When SiH3(NMe2) adsorbed on hydroxylated monoclinic HfO2(-111), with 2.3 terminal OH and 2.3 bridging OH per nm² (molecular adsorption, coverage 0.76 nm⁻²) is calculated with r2SCAN+rVV10, the shortest adsorbate–surface N–Hf distance is 2.50 Å, the shortest adsorbate–surface H–Hf distance is 2.08 Å, the shortest adsorbate–surface Si–O distance is 1.80 Å, the maximum adsorption-induced Si–H bond length change is 0.242 Å, the maximum adsorption-induced Si–N bond length change is 0.146 Å and the maximum adsorption-induced C–N bond length change is 0.033 Å.

When atomic N adsorbed on Hf/N-terminated HfN(100) is calculated with rev-vdW-DF2 (remark: the program warned about an electronic state), the shortest N-Hf distance (adsorbate N, surface Hf) is 2.00 Å.